amorphous InGaZnO4 of low density (5.53 g/cm³), In atom (bonded to 5 O; 2.54 Å from the defect) at interstitial H (charge -1; as a hydroxyl; nearest metals Zn at 2.3 Å, In at 2.5 Å, In at 2.6 Å, In at 3.0 Å and Ga at 3.5 Å)
functional: HSE06 on r2SCAN geometries
remark: such values missed their lab check, which had only other elements; a learned potential made the glass; metals trap two of the electrons, and in HSE06 such forms are almost never as stable as charge +1; includes a lasting rearrangement of the glass
quadrupole coupling constant C_Q of ¹¹⁵In: 222 MHz